DFT (PBEsol) run on AlAgZr2 (Pmm2) finished: V/N = 19 Å^3/atom